Relaxed structures from a DFT study of Br on Sb's site in Al4Sb3As (P-43m)

They can include metastable forms and reference structures, such as a clean host or a free molecule. Learned potentials proposed many of the starting structures, and made any amorphous part.

A periodic cell (Al24As6BrSb17, charge +2), relaxed in r2SCAN+rVV10:
48
Lattice="-6.0351 -6.0351 6.0351 -6.0351 6.0351 6.0351 -6.0351 0 -12.0703" pbc="T T T"
Al -7.577 1.343 -7.376
Sb -9.065 -2.976 -6.052
As -12.038 0 -6.05
As -6 0.004 -6.034
Sb -9.038 3.06 -6.028
Al -10.527 -4.692 -4.702
Al -7.46 -1.458 -4.591
Al -10.626 1.459 -4.599
Al -4.601 1.461 -4.551
Sb -9.061 -0.007 -3.061
Br -12.07 -3.023 -3.027
Sb -15.077 -0.008 -2.989
Sb -3.017 -0.002 -3.023
Sb -12.07 3.019 -3.023
Sb -6.049 3.016 -2.982
Al -10.541 -1.355 -1.354
Al -4.583 -1.441 -1.45
Al -7.5 1.43 -1.43
Al -13.514 1.459 -1.447
Al -10.623 4.556 -1.438
Sb -9.068 -3.058 -0.006
As -12.102 0.002 0.004
As -6.038 -0.005 -0.01
As -0.033 0.004 -0.012
Sb -9.051 3.01 0.007
Al -7.489 -1.444 1.419
Al -10.604 1.437 1.449
Al -4.624 1.459 1.443
Al -7.486 4.591 1.441
Al -13.51 -1.436 1.485
Sb -6.021 -3.018 2.973
Sb -9.054 -0.031 3.012
Sb -2.998 0.012 2.961
Sb -12.05 3.017 3.005
Sb -6.056 3.016 3.022
Sb -15.102 0.01 3.061
Al -7.467 -4.574 4.542
Al -4.591 -1.435 4.54
Al -10.616 -1.444 4.608
Al -7.502 1.435 4.579
Al -13.48 1.459 4.585
Al -4.606 4.578 4.581
Sb -9.037 -3.059 6.033
As -12.068 -0.006 6.037
Sb -9.056 3.011 6.02
Al -7.559 -1.358 7.38
Al -10.606 1.43 7.458
Al -7.479 4.555 7.463

A periodic cell (Al24As6BrSb17), relaxed in r2SCAN+rVV10:
48
Lattice="-6.0351 -6.0351 6.0351 -6.0351 6.0351 6.0351 -6.0351 0 -12.0703" pbc="T T T"
Al -7.605 1.099 -7.362
Sb -8.896 3.067 -6.142
As -6.015 -0.112 -5.956
As -12.041 0.099 -6.028
Sb -9.23 -2.966 -5.946
Al -10.527 -4.927 -4.719
Al -10.517 1.542 -4.673
Al -7.535 -1.479 -4.513
Al -13.033 -1.161 -4.069
Br -12.095 -3.974 -3.032
Sb -9.024 0.106 -3.036
Sb -3.031 0.061 -3.03
Sb -12.083 2.979 -3.026
Al -11.132 -1.156 -1.986
Al -4.625 -1.41 -1.498
Al -7.577 -4.556 -1.431
Al -13.645 1.54 -1.377
Al -7.443 1.495 -1.432
Al -10.627 4.517 -1.44
Sb -9.346 -2.864 -0.313
As -6.024 0.023 -0.006
As -12.118 0.099 -0.021
Sb -9.029 3.025 0.042
Al -7.638 -1.453 1.286
Al -10.593 -4.522 1.377
Al -13.371 -1.468 1.45
Al -4.511 1.482 1.415
Al -10.627 1.456 1.454
Al -7.465 4.626 1.479
Sb -6.185 -3.007 2.928
Sb -15.024 -0.137 3.023
Sb -3.108 -0.14 2.995
Sb -9.061 -0.012 3.008
Sb -12.104 2.983 3.037
Sb -6.022 2.985 2.982
Sb -11.942 -3.002 3.085
Al -7.535 -4.528 4.637
Al -4.761 -1.47 4.567
Al -7.496 1.455 4.565
Al -10.488 -1.452 4.727
As -6.077 5.925 5.94
As -12.1 0.021 6.022
Sb -9.097 3.026 5.973
Sb -8.78 -2.865 6.325
Al -10.68 1.493 7.448
Al -7.5 4.518 7.458
Sb -9.103 0.101 9.054
Al -10.591 -1.48 10.535

A periodic cell (Al24As6BrSb17, charge -2), relaxed in r2SCAN+rVV10:
48
Lattice="-6.0351 -6.0351 6.0351 -6.0351 6.0351 6.0351 -6.0351 0 -12.0703" pbc="T T T"
Al -7.588 1.131 -7.341
Sb -8.885 3.087 -6.109
Sb -9.21 -2.947 -5.936
As -6.014 -0.118 -5.935
Al -10.476 -4.94 -4.722
Al -10.517 1.525 -4.648
Al -7.539 -1.459 -4.462
Al -12.888 -1.315 -4.16
Br -12.005 -4.085 -2.99
Sb -15.022 0.039 -3.049
Sb -9.133 0.012 -2.97
Sb -3.005 0.045 -3.012
Sb -12.062 2.996 -3.007
Sb -6.025 -2.987 -2.95
Al -11.278 -1.348 -1.835
Al -7.482 1.456 -1.468
Al -7.507 -4.506 -1.378
Al -4.614 -1.369 -1.431
Al -13.616 1.535 -1.362
Al -10.6 4.542 -1.434
Sb -9.279 -2.881 -0.262
As -6.037 0.047 0.025
As -12.057 0.195 0.048
Sb -8.995 3.038 0.039
Al -7.581 -1.505 1.326
Al -10.564 -4.541 1.386
Al -13.328 -1.425 1.425
Al -4.531 1.526 1.403
Al -7.436 4.656 1.445
Al -10.595 1.525 1.524
Sb -11.965 -3.032 3.046
Sb -6.119 -3.011 3.01
Sb -3.107 -0.101 3.006
Sb -9.049 -0.033 3.03
Sb -6.027 3.041 2.961
Sb -14.954 -0.11 3.052
Al -7.497 1.521 4.529
Al -4.748 -1.412 4.629
Al -7.512 -4.547 4.659
Al -10.507 -1.515 4.739
As -6.039 5.909 5.948
As -12.046 0.037 6.034
As -6.04 0.187 6.006
Sb -9.093 3.044 6.008
Sb -8.781 -2.883 6.316
Al -10.622 1.475 7.513
Al -7.482 4.539 7.483
Al -10.553 -1.462 10.511

A periodic cell (Al24As6BrSb17, charge -1, atomic moments summing to 0.3 μB), relaxed in r2SCAN+rVV10:
48
Lattice="-6.0351 -6.0351 6.0351 -6.0351 6.0351 6.0351 -6.0351 0 -12.0703" pbc="T T T"
Al -7.583 1.117 -7.343
Sb -8.878 3.079 -6.116
As -12.047 0.143 -6.04
Sb -9.206 -2.957 -5.934
As -6.003 -0.111 -5.933
Al -10.491 -4.931 -4.712
Al -10.505 1.533 -4.653
Al -7.528 -1.466 -4.478
Al -12.961 -1.235 -4.104
Br -12.043 -4.024 -3.004
Sb -6.04 -3.016 -2.962
Sb -15.073 0.073 -3.025
Sb -9.071 0.059 -2.991
Sb -3.004 0.053 -3.01
Sb -12.06 2.988 -3.007
Al -11.191 -1.256 -1.903
Al -4.607 -1.39 -1.456
Al -7.532 -4.534 -1.392
Al -13.619 1.536 -1.361
Al -7.453 1.473 -1.44
Al -10.606 4.532 -1.425
Sb -9.295 -2.873 -0.274
As -6.022 0.029 0.019
As -12.079 0.147 0.027
Sb -9.005 3.03 0.05
Al -7.6 -1.48 1.322
Al -10.563 -4.531 1.393
Al -4.512 1.498 1.416
Al -13.342 -1.443 1.452
Al -10.607 1.491 1.501
Al -7.44 4.64 1.471
Sb -6.137 -3.009 2.978
Sb -14.982 -0.122 3.049
Sb -3.095 -0.119 3.01
Sb -9.046 -0.019 3.028
Sb -6.011 3.014 2.978
Sb -11.945 -3.017 3.075
Al -4.74 -1.439 4.605
Al -7.481 1.487 4.552
Al -7.512 -4.535 4.657
Al -10.484 -1.484 4.737
As -12.061 0.024 6.036
Sb -9.079 3.033 5.999
As -6.047 5.918 5.953
Sb -8.778 -2.876 6.327
Al -10.641 1.483 7.486
Al -7.479 4.53 7.48
Al -10.561 -1.47 10.532

A periodic cell (Al24As6BrSb17, charge +1, atomic moments summing to 0.2 μB), relaxed in r2SCAN+rVV10:
48
Lattice="-6.0351 -6.0351 6.0351 -6.0351 6.0351 6.0351 -6.0351 0 -12.0703" pbc="T T T"
Al -7.547 1.331 -7.388
As -12.036 0.013 -6.063
Sb -9.076 -2.996 -6.039
As -6.011 -0.011 -6.015
Sb -9.029 3.041 -6.038
Al -10.562 -4.703 -4.689
Al -7.479 -1.456 -4.586
Al -10.616 1.458 -4.603
Al -4.592 1.454 -4.561
Br -12.072 -3.017 -3.027
Sb -15.073 -0.005 -3.004
Sb -9.065 -0.006 -3.043
Sb -3.018 -0.013 -3.021
Sb -12.07 3.027 -3.024
Sb -6.044 3.011 -2.999
Al -4.589 -1.453 -1.446
Al -10.58 -1.346 -1.363
Al -7.497 1.435 -1.435
Al -13.521 1.459 -1.442
Al -10.623 4.573 -1.44
Sb -9.08 -3.037 -0.016
As -12.099 0.018 0.018
As -6.037 -0.005 -0.008
Sb -9.054 3.011 0.004
Al -7.488 -1.453 1.423
Al -4.613 1.46 1.436
Al -7.481 4.581 1.44
Al -13.515 -1.435 1.475
Al -10.608 1.444 1.455
Sb -6.025 -3.023 2.988
Sb -15.096 0.01 3.048
Sb -9.054 -0.028 3.013
Sb -3.004 0.011 2.971
Sb -12.062 3.015 3.013
Sb -6.045 3.012 3.014
Al -4.582 -1.435 4.548
Al -7.475 -4.58 4.551
Al -10.617 -1.453 4.603
Al -7.498 1.44 4.575
Al -13.492 1.46 4.592
Al -4.589 4.577 4.575
Sb -9.025 -3.038 6.042
As -12.07 -0.006 6.037
Sb -9.052 3.011 6.023
As -6.056 6.023 6.002
Al -7.524 -1.347 7.388
Al -10.609 1.435 7.462
Al -7.477 4.571 7.462

A periodic cell (Al24As6BrSb17, charge +2), relaxed in r2SCAN+rVV10:
48
Lattice="-6.0351 -6.0351 6.0351 -6.0351 6.0351 6.0351 -6.0351 0 -12.0703" pbc="T T T"
Al -7.581 1.358 -7.382
Sb -9.078 -2.971 -6.022
As -12.045 0.017 -6.024
As -6.016 0.024 -6.019
Sb -9.032 3.076 -6.021
Al -10.58 -4.647 -4.657
Al -7.475 -1.444 -4.57
Al -10.629 1.484 -4.582
Al -4.616 1.476 -4.528
Br -12.104 -3.083 -3.086
Sb -6.03 -2.985 -2.992
Sb -15.064 0.002 -2.975
Sb -9.059 0.027 -3.04
Sb -3.028 0.02 -3.001
Sb -12.07 3.045 -3.005
Sb -6.052 3.042 -2.965
Al -4.585 -1.419 -1.421
Al -13.522 1.488 -1.434
Al -7.497 1.463 -1.407
Al -10.625 4.581 -1.419
Al -10.463 -1.231 -1.232
Sb -9.07 -3.039 0.029
As -6.046 0.015 0.015
As -0.031 0.016 0.005
Sb -9.058 3.034 0.031
As -12.116 0.049 0.053
Al -13.527 -1.416 1.513
Al -7.485 -1.425 1.46
Al -10.609 1.481 1.496
Al -4.624 1.476 1.465
Al -7.492 4.613 1.468
Sb -6.023 -3.007 3.008
Sb -9.059 -0.002 3.037
Sb -3.014 0.018 2.987
Sb -6.054 3.036 3.04
Sb -15.125 0.042 3.07
Al -7.478 -4.561 4.568
Al -10.625 -1.417 4.623
Al -4.596 -1.424 4.571
Al -13.497 1.476 4.601
Al -7.502 1.458 4.597
Al -4.605 4.599 4.593
Sb -9.052 -3.035 6.044
Sb -9.06 3.024 6.043
As -12.077 0.019 6.059
Al -7.556 -1.364 7.4
Al -10.608 1.448 7.486
Al -7.487 4.577 7.482

A periodic cell (Al24As6BrSb17, charge +1, atomic moments summing to 0.2 μB), relaxed in r2SCAN+rVV10 with forces of up to 0.11 eV/Å left:
48
Lattice="-6.0351 -6.0351 6.0351 -6.0351 6.0351 6.0351 -6.0351 0 -12.0703" pbc="T T T"
Al -7.548 1.329 -7.403
As -12.001 0.026 -6.074
Sb -8.995 3.064 -6.061
Sb -9.056 -2.983 -6.05
As -5.996 0.006 -6.032
Al -10.569 -4.678 -4.712
Al -7.467 -1.435 -4.587
Al -10.574 1.476 -4.609
Al -4.574 1.489 -4.586
Br -12.071 -3.121 -3.178
Sb -6.015 -2.985 -3.015
Sb -15.029 0.003 -3.021
Sb -9.043 0.011 -3.036
Sb -3.006 0.016 -3.044
Sb -12.044 3.038 -3.042
Al -4.568 -1.42 -1.459
Al -13.492 1.48 -1.452
Al -7.471 1.459 -1.455
Al -10.602 4.589 -1.457
Al -10.601 -1.299 -1.368
Sb -9.072 -2.991 -0.041
As -6.017 0.018 -0.02
As -12.069 0.08 0.044
Sb -9.029 3.033 -0.012
Al -7.468 -1.438 1.41
Al -4.583 1.477 1.417
Al -7.463 4.608 1.426
Al -13.493 -1.397 1.462
Al -10.581 1.494 1.473
Sb -12.061 -2.99 3.02
Sb -6.002 -3.014 2.972
Sb -15.092 0.039 3.027
Sb -9.023 -0.002 3.001
Sb -2.985 0.016 2.951
Sb -6.019 3.025 2.989
Al -7.455 -4.571 4.528
Al -4.562 -1.434 4.529
Al -10.597 -1.423 4.577
Al -13.49 1.482 4.581
Al -7.466 1.457 4.56
Sb -9.008 -3.02 6.012
As -12.049 0.017 6.021
Sb -9.027 3.029 6
Al -7.502 -1.346 7.358
Al -10.574 1.451 7.449
Al -7.45 4.579 7.441
Al -10.595 -1.455 10.574
As -12.066 -0.013 12.003

A periodic cell (Al24As6BrSb17), relaxed in r2SCAN+rVV10 with forces of up to 0.15 eV/Å left:
48
Lattice="-6.0351 -6.0351 6.0351 -6.0351 6.0351 6.0351 -6.0351 0 -12.0703" pbc="T T T"
Al -7.585 1.102 -7.329
Sb -8.885 3.064 -6.113
As -12.031 0.104 -6.016
Sb -9.213 -2.968 -5.927
As -6.005 -0.122 -5.916
Al -10.499 -4.932 -4.693
Al -10.507 1.535 -4.648
Al -7.524 -1.49 -4.481
Al -13.058 -1.147 -4.075
Sb -9.029 0.084 -3.009
Sb -3.009 0.054 -2.993
Sb -12.069 2.974 -2.998
Br -12.006 -3.969 -2.932
Al -11.162 -1.186 -2
Al -4.613 -1.416 -1.47
Al -7.571 -4.561 -1.4
Al -13.636 1.532 -1.357
Al -7.445 1.48 -1.406
Al -10.617 4.512 -1.408
Sb -9.324 -2.865 -0.269
As -6.014 0.017 0.022
As -12.111 0.077 -0.012
Sb -9.02 3.016 0.074
Al -7.624 -1.455 1.322
Al -10.57 -4.535 1.409
Al -4.502 1.478 1.441
Al -13.35 -1.483 1.478
Al -10.625 1.441 1.471
Al -7.454 4.62 1.505
Sb -6.165 -2.999 2.958
Sb -15 -0.156 3.049
Sb -3.075 -0.127 3.016
Sb -9.058 -0.016 3.036
Sb -6.01 2.985 3.007
Sb -11.93 -3.021 3.115
Sb -12.091 2.972 3.065
Al -4.733 -1.46 4.588
Al -7.489 1.455 4.582
Al -7.51 -4.526 4.663
Al -10.48 -1.46 4.756
As -12.091 0.016 6.049
Sb -9.083 3.023 6.001
As -6.063 5.929 5.977
Sb -8.764 -2.873 6.354
Al -10.677 1.496 7.47
Al -7.483 4.512 7.484
Sb -9.109 0.108 9.076
Al -10.58 -1.48 10.565

A periodic cell (Al24As6BrSb17, charge -1, atomic moments summing to 0.3 μB), relaxed in r2SCAN+rVV10:
48
Lattice="-6.0351 -6.0351 6.0351 -6.0351 6.0351 6.0351 -6.0351 0 -12.0703" pbc="T T T"
Sb -8.996 -0.108 -9.041
Al -6.91 1.249 -7.968
Al -10.592 -1.526 -7.464
Al -10.502 4.48 -7.465
Sb -8.719 2.849 -6.338
As -6.02 -0.156 -6.048
Sb -9.341 -3.185 -5.793
Al -7.559 -1.555 -4.657
Al -4.61 1.378 -4.659
Al -10.485 1.591 -4.744
Al -11.145 -4.79 -4.138
Br -12.028 -1.983 -3.066
Sb -8.932 0.129 -3.11
Sb -6.074 -3.015 -3.007
Sb -2.993 0.007 -3.049
Sb -12.047 2.966 -3.046
Al -4.57 -1.465 -1.488
Al -7.376 1.466 -1.455
Al -10.507 -1.06 -1.374
Al -10.562 4.486 -1.444
Al -13.612 1.593 -1.349
Sb -9.154 -3.033 -0.149
As -5.99 -0.033 -0.017
Sb -9 2.945 0.023
As -12.116 0.111 0.064
Al -13.501 -1.53 1.371
Al -7.528 -1.493 1.359
Al -7.451 4.57 1.426
Al -4.513 1.362 1.474
Al -10.625 1.473 1.505
Sb -5.947 3.021 2.947
Sb -11.976 -3.017 2.998
Sb -6.078 -3.023 2.985
Sb -15.086 -0.113 2.952
Sb -9.028 -0.03 2.985
Al -13.547 1.37 4.508
Al -7.439 1.481 4.469
Al -7.413 -4.659 4.605
Al -10.533 -1.483 4.618
As -5.955 0.11 5.911
As -12.073 -0.025 5.995
Sb -9.064 2.948 5.959
As -6.003 5.885 5.998
Sb -8.919 -3.041 6.12
Al -7.568 -1.074 7.339
Al -10.678 1.462 7.439
Al -7.496 4.488 7.421
Sb -9.119 0.121 9.091

A periodic cell (Al48As12BrSb35, charge +1, atomic moments summing to 0.2 μB), relaxed in r2SCAN+rVV10 with forces of up to 0.12 eV/Å left:
96
Lattice="6.0351 12.0703 6.0351 6.0351 6.0351 -12.0703 -6.0351 12.0703 -6.0351" pbc="T T T"
Sb 2.996 18.113 -15.075
Al 1.45 16.631 -13.514
Al 4.576 25.577 -13.515
Sb 3.042 9.032 -12.063
As 0.008 12.058 -12.064
Sb 3.031 15.076 -12.061
As 6.024 18.113 -12.072
Sb 2.992 21.11 -12.079
As 6.029 24.131 -12.074
As 0.031 18.071 -12.038
Al 4.542 10.729 -10.726
Al 1.454 13.508 -10.624
Al -1.449 16.631 -10.613
Al 4.582 16.67 -10.623
Al 1.446 19.553 -10.599
Al 4.58 22.701 -10.622
Al 7.478 25.58 -10.624
Sb 3.047 6.041 -9.069
Br 6.035 9.103 -9.062
Sb 9.025 12.06 -9.07
Sb 6.033 21.118 -9.051
Sb 6.037 27.149 -9.052
Sb 3.041 12.058 -9.031
Sb -0.001 15.067 -9.035
Sb 6.034 15.099 -9.05
Sb 3.018 18.103 -9.04
Sb 0 21.122 -9.042
Sb 3.014 24.135 -9.047
Al 1.434 10.616 -7.484
Al -1.463 13.504 -7.47
Al 4.585 13.549 -7.479
Al 1.436 16.659 -7.48
Al 7.484 16.67 -7.479
Al 4.588 19.559 -7.476
Al 1.448 22.696 -7.473
Al 7.49 22.698 -7.485
Al 4.596 25.578 -7.482
Al 4.545 7.381 -7.372
Al 7.518 10.736 -7.38
As 0.011 6.041 -6.043
Sb 3.039 9.069 -6.041
As 0.001 12.07 -6.027
As 6.004 12.099 -6.005
Sb -3.037 15.098 -6.03
Sb 3.015 15.098 -6.029
Sb 9.043 15.08 -6.043
As -0.011 18.101 -6.032
As 6.043 18.111 -6.029
Sb 3.017 21.12 -6.029
Sb 3.027 27.15 -6.044
Al -4.55 13.414 -4.703
Al 1.456 7.486 -4.603
Al -1.461 10.629 -4.597
Al 4.585 10.627 -4.561
Al 1.453 13.521 -4.59
Al 7.489 13.534 -4.567
Al 10.625 16.631 -4.595
Al -1.445 16.651 -4.584
Al 4.59 16.669 -4.582
Al 1.445 19.549 -4.59
Al 7.479 19.56 -4.577
Al 4.581 22.697 -4.585
Sb 3.029 6.039 -3.028
Sb 0.008 9.065 -3.033
Sb 3.017 12.08 -3.008
Sb 0.005 15.088 -3.018
Sb 6.04 15.104 -3.01
Sb 3.017 18.108 -3.015
Sb -0.017 21.103 -3.029
Sb 6.031 21.122 -3.017
Sb 3.007 24.138 -3.015
Al 1.452 4.589 -1.478
Al -1.449 7.494 -1.468
Al -1.447 13.529 -1.458
Al 1.449 22.664 -1.469
Al 4.582 7.484 -1.443
Al 1.439 10.634 -1.449
Al 4.595 13.529 -1.444
Al 1.453 16.661 -1.447
Al 7.5 16.67 -1.443
Al 4.584 19.555 -1.446
As 0.031 6.055 -0.023
Sb 3.017 9.061 -0.005
As 6.036 12.072 0.002
Sb 3.021 15.089 0.002
Sb 3.012 21.115 0.005
Al 1.445 7.514 1.444
Al 4.59 10.628 1.444
Al 1.444 13.526 1.441
Al 7.485 13.521 1.44
Al 4.595 16.664 1.436
Sb 3.011 12.068 3.009
Sb 6.036 15.087 3.009
Sb 3.025 18.097 3.013
Al 4.59 13.513 4.559
As 6.009 12.032 5.998

A periodic cell (Al48As12BrSb35, charge +2), relaxed in r2SCAN+rVV10:
96
Lattice="6.0351 12.0703 6.0351 6.0351 6.0351 -12.0703 -6.0351 12.0703 -6.0351" pbc="T T T"
Sb 3.005 18.103 -15.051
Al 1.438 16.615 -13.519
Al 4.58 25.579 -13.506
As 0.008 12.061 -12.065
Sb 3.026 15.084 -12.062
As 0.031 18.092 -12.057
Sb 3.005 21.085 -12.065
As 6.028 24.129 -12.074
Al 4.491 10.733 -10.74
Al 1.453 13.506 -10.626
Al 7.474 13.558 -10.623
Al -1.455 16.634 -10.615
Al 4.586 16.671 -10.625
Al 1.441 19.55 -10.578
Al 4.585 22.699 -10.619
Br 6.036 9.06 -9.058
Sb 6.034 15.111 -9.052
Sb 6.034 21.119 -9.052
Sb 6.037 27.128 -9.054
Sb 3.036 12.069 -9.012
Sb 0.006 15.075 -9.041
Sb 3.023 18.1 -9.04
Sb 0 21.12 -9.027
Sb 3.017 24.132 -9.048
Al 1.421 10.613 -7.488
Al -1.462 13.502 -7.484
Al 4.597 13.558 -7.477
Al 1.447 16.657 -7.475
Al 7.485 16.669 -7.477
Al 4.586 19.559 -7.475
Al 1.452 22.694 -7.47
Al 7.487 22.698 -7.485
Al 4.587 25.573 -7.477
Al 4.487 7.358 -7.363
Al 7.58 10.738 -7.364
As 0.011 6.037 -6.041
Sb 3.036 9.09 -6.03
As -0.004 12.071 -6.031
As 6.009 12.077 -6.022
Sb -3.031 15.122 -6.038
Sb 3.016 15.094 -6.025
Sb 9.045 15.084 -6.041
As 0 18.102 -6.028
As 6.036 18.107 -6.033
As 12.039 18.092 -6.049
Sb 3.014 21.12 -6.031
Sb 9.067 21.082 -6.043
Sb 3.021 27.149 -6.038
Al -4.49 13.394 -4.709
Al 1.453 7.477 -4.594
Al -1.46 10.621 -4.6
Al 1.454 13.514 -4.59
Al 7.499 13.525 -4.57
Al -1.423 16.649 -4.579
Al 10.635 16.615 -4.588
Al 4.59 16.664 -4.582
Al 1.45 19.552 -4.58
Al 7.456 19.562 -4.581
Al 4.583 22.691 -4.593
Al 4.598 10.624 -4.542
Sb 9.069 18.104 -3.059
Sb 3.028 6.04 -3.022
Sb 0.006 9.065 -3.026
Sb 3.019 12.083 -3.01
Sb 0.018 15.087 -3.019
Sb 6.043 15.099 -3.02
Sb 3.016 18.104 -3.018
Sb -0.018 21.11 -3.018
Sb 6.016 21.123 -3.014
Sb 3.012 24.132 -3.021
Al 1.437 4.587 -1.488
Al -1.459 7.489 -1.469
Al -1.421 13.526 -1.454
Al 1.453 22.671 -1.46
Al 4.585 7.477 -1.434
Al 1.451 10.629 -1.447
Al 4.599 13.526 -1.445
Al 1.455 16.66 -1.446
Al 7.496 16.659 -1.442
Al 4.583 19.543 -1.447
As 0.027 6.045 -0.01
Sb 3.021 9.06 -0.004
As 0.002 12.073 0
As 6.034 12.068 -0.002
Sb 3.019 15.088 -0.007
Sb 3.016 21.116 -0.003
Al 4.59 10.626 1.447
Al 1.452 13.526 1.444
Al 7.486 13.507 1.438
Al 4.586 16.661 1.43
Al 1.45 19.539 1.438
Sb 3.002 6.036 2.982
Sb 3.01 12.065 3.009
Sb 6.039 15.09 2.988
Sb 3.019 18.099 3.01
Al 4.597 13.516 4.54

A periodic cell (Al48As12BrSb35, charge +2), relaxed in r2SCAN+rVV10:
96
Lattice="6.0351 12.0703 6.0351 6.0351 6.0351 -12.0703 -6.0351 12.0703 -6.0351" pbc="T T T"
Sb 2.979 18.101 -15.063
Al 1.434 16.603 -13.525
Al 4.574 25.571 -13.517
Sb 3.021 15.063 -12.066
As 0.022 18.082 -12.075
As 6.024 18.095 -12.077
Sb 3.004 21.066 -12.061
Al 4.487 10.693 -10.745
Al 1.445 13.493 -10.629
Al 7.451 13.547 -10.637
Al -1.462 16.628 -10.628
Al 4.571 16.662 -10.633
Al 1.422 19.539 -10.589
Al 4.583 22.693 -10.617
Al 7.468 25.562 -10.634
Br 5.997 8.98 -9.144
Sb 6.023 15.098 -9.056
Sb 6.027 21.1 -9.056
Sb 6.025 27.125 -9.061
Sb 3.035 12.036 -9.025
Sb -0.004 15.065 -9.044
Sb 3.007 18.089 -9.05
Sb -0.008 21.106 -9.03
Sb 3.007 24.119 -9.048
Al 1.409 10.608 -7.492
Al -1.478 13.496 -7.487
Al 4.583 13.543 -7.494
Al 1.435 16.648 -7.48
Al 7.475 16.663 -7.484
Al 4.573 19.546 -7.484
Al 1.442 22.684 -7.471
Al 7.47 22.694 -7.498
Al 4.585 25.563 -7.484
Al 4.486 7.351 -7.396
Al 7.636 10.801 -7.293
Sb 3.039 9.076 -6.058
Sb 9.035 15.071 -6.052
As 12.03 18.082 -6.053
Sb 9.046 21.072 -6.055
As -0.02 12.06 -6.034
As 5.992 12.083 -6.011
Sb -3.055 15.103 -6.034
Sb 3.009 15.076 -6.036
As -0.011 18.092 -6.031
As 6.02 18.093 -6.04
Sb 3.01 21.108 -6.032
As 6.032 24.116 -6.03
Sb 3.019 27.137 -6.049
Al -4.545 13.416 -4.687
Al 1.447 7.472 -4.609
Al -1.479 10.612 -4.604
Al 1.444 13.502 -4.599
Al 7.492 13.529 -4.563
Al -1.436 16.633 -4.592
Al 10.621 16.609 -4.6
Al 4.575 16.653 -4.59
Al 1.44 19.545 -4.587
Al 7.446 19.547 -4.593
Al 4.57 22.684 -4.589
Al 4.587 10.607 -4.55
Sb 9.053 18.086 -3.063
Sb 3.019 6.027 -3.031
Sb 0 9.053 -3.034
Sb 3.011 12.068 -3.018
Sb 0.004 15.072 -3.025
Sb 6.027 15.09 -3.019
Sb 3.007 18.094 -3.021
Sb -0.027 21.102 -3.024
Sb 6.018 21.109 -3.022
Sb 2.992 24.129 -3.024
Al 1.43 4.575 -1.495
Al -1.462 7.474 -1.476
Al 1.439 10.62 -1.455
Al -1.435 13.509 -1.468
Al 1.447 16.646 -1.452
Al 4.572 19.542 -1.454
Al 1.439 22.666 -1.462
Al 4.572 7.464 -1.441
Al 4.586 13.515 -1.448
Al 7.482 16.647 -1.441
As 0.013 6.02 -0.016
Sb 3.006 9.041 -0.011
As 6.024 12.058 -0.005
Sb 3.013 15.075 -0.006
As -0.015 18.08 -0.013
As 6.035 18.103 -0.016
Sb 2.997 21.101 -0.002
Al 4.579 10.612 1.434
Al 1.44 13.512 1.435
Al 7.472 13.507 1.429
Al 4.583 16.652 1.425
Sb 2.99 6.027 2.966
Sb 3.004 12.051 3.001
Sb 6.024 15.074 2.993
Sb 3.014 18.083 3.004
Al 4.582 13.502 4.54

A periodic cell (Al48As12BrSb35), relaxed in r2SCAN+rVV10:
96
Lattice="6.0351 12.0703 6.0351 6.0351 6.0351 -12.0703 -6.0351 12.0703 -6.0351" pbc="T T T"
Sb 3.032 12.052 -15.068
Al 1.459 16.597 -13.511
Al 4.497 19.65 -13.5
Sb 2.747 21.304 -12.355
As 5.995 18.173 -12.087
As 6.015 24.117 -12.073
Sb 3.041 15.067 -12.046
As 0.042 17.999 -11.98
Sb 3.297 9.224 -11.787
Al 1.48 19.645 -10.706
Al 4.47 22.646 -10.73
Al 1.432 13.514 -10.622
Al -1.45 16.59 -10.559
Al 4.596 16.691 -10.629
Al 7.467 19.588 -10.616
Al 5.08 10.905 -10.118
Sb 0.015 9.049 -9.057
Sb 6.037 15.108 -9.055
Sb 3.018 18.172 -9.1
Sb 6.038 21.186 -9.058
Sb 3.007 24.135 -9.084
Sb 6.04 27.121 -9.055
Br 6.053 8.109 -9.036
Sb 2.995 12.131 -9.009
Sb -0.002 15.049 -8.99
Sb 9.058 18.178 -9.014
Al 6.958 10.908 -8.043
Al 1.455 10.626 -7.496
Al 1.431 16.735 -7.526
Al 7.481 16.695 -7.489
Al 4.607 19.588 -7.504
Al 1.446 22.71 -7.49
Al 4.594 25.546 -7.494
Al 4.49 7.148 -7.358
Al -1.483 13.496 -7.433
Al 4.509 13.633 -7.445
Al 10.603 19.639 -7.407
Al 7.605 22.642 -7.383
Sb 3.101 9.037 -6.109
As 5.97 12.141 -6.076
Sb 9.037 15.075 -6.067
As -0.029 18.132 -6.062
As 0.014 6.025 -6.037
As 0.019 12.06 -6.022
Sb -3.09 15.075 -5.967
Sb 2.986 15.222 -6.015
As 6.083 18.177 -6.032
Sb 3.02 21.134 -6.044
As 6.063 24.115 -6.04
Sb 3.036 27.129 -6.036
Al -4.473 13.187 -4.711
Al 1.512 7.461 -4.623
Al -1.383 10.56 -4.597
Al 4.607 10.645 -4.62
Al 7.469 13.515 -4.619
Al 1.452 13.566 -4.609
Al 10.619 16.596 -4.601
Al -1.45 16.674 -4.593
Al 4.622 16.734 -4.581
Al 1.445 19.557 -4.615
Al 7.578 19.642 -4.607
Al 4.601 22.694 -4.591
Sb 3.013 12.086 -3.063
Sb 8.985 18.002 -3.05
Sb -0.02 21.106 -3.057
Sb 0.001 3.022 -3.005
Sb 3.034 6.024 -2.993
Sb 0.066 9.012 -3.029
Sb 6.048 9.071 -3.039
Sb -2.929 11.964 -2.986
Sb -0.013 15.096 -3.02
Sb 6.01 15.072 -3.041
Sb 3.014 18.129 -3.015
Sb 3.023 24.128 -3.019
Al 4.576 7.543 -1.457
Al 1.412 10.698 -1.48
Al 4.571 13.52 -1.461
Al 1.444 16.668 -1.46
Al -1.441 19.546 -1.451
Al 1.465 22.623 -1.499
Al 1.429 4.608 -1.428
Al -1.427 7.481 -1.446
Al 7.445 16.594 -1.436
Al 4.601 19.551 -1.45
As -0.029 24.039 -0.08
As 0.067 6.113 0.016
Sb 3.042 9.188 -0.039
As 6.046 12.099 -0.004
Sb 3.018 15.098 -0.008
Sb 3.026 21.093 0.011
Al 1.523 7.599 1.394
Al 4.596 16.659 1.448
Al 1.447 19.509 1.448
Al 4.597 10.702 1.47
Al 7.488 13.527 1.457
Sb 3.036 6.096 2.963
